Calculated properties

| Compound | System | Method | Remark | Result |
|---|---|---|---|---|
| Si-doped rutile TiO2 (1 Si replacing Ti in 8 formula units) | (110) film at +2% biaxial strain, space group P1, the ideal rutile cell's axes a ≤ b, single domain at 0 K and fixed strain | DFT (LDA) | the same calculation in r2SCAN+rVV10 missed its lab check; a very soft mode makes the permittivity uncertain normal to the film; functionals disagree on how polar it is; for one orientation of the dopants; the cell is polar, so this may be a frozen ferroelectric's response; undoped rutile TiO2 comes out much too soft | lowest principal static permittivity 137; middle principal static permittivity 218; highest principal static permittivity 303 |
| bare Mo(110) | reaction Mo(NtBu)2(NMe2)2 → Mo(NtBu)2(NMe2)* + NMe2* (Mo(NtBu)2(NMe2)2 = bis(tert-butylimido)bis(dimethylamido)molybdenum) at a full inhibitor layer of acetylacetone (enol) (bound by Hacac → C5H7O2* + ½ H2; 3.3 per nm²), less one molecule per cell,, 1.54 nm² cell, gas at 10 Pa | transition-state theory on rev-vdW-DF2//r2SCAN+rVV10 | not checked against measurements; with estimated vibrations | Arrhenius activation energy of the reaction from the adsorbed state (250 °C) 1.69 eV; log10 of the rate constant of the reaction from the adsorbed state in s⁻¹ (250 °C) -7.8; log10 of the forward rate per site in s⁻¹, ignoring the reverse reaction (250 °C) -17.0 |
| Mo(CO)6 adsorbed on α-cristobalite SiO2(101) with 4.9 single silanols per nm² | coverage 0.61 per nm², intact | RPA@PBEsol//r2SCAN+rVV10 | not checked against measurements | adsorption energy (negative if bound) -0.42 eV |
| wet-etch step in which aqueous F⁻ breaks the Ge-Si bond of the SiGe cluster model Ge(GeH3)2(OH)-SiH3 | 3 extra explicit H2O, [etchant] = 1 M, direct route, no adduct | ωB97M-V/C-PCM//B3LYP-D4 | this method missed its lab check; the change with temperature is unreliable; ωB97M-V's barriers for Ge and SiGe are far above those from measured etch rates | log10 of the Eyring rate per bond in s⁻¹ (80 °C, 1 mol/L of etchant) -9.0 |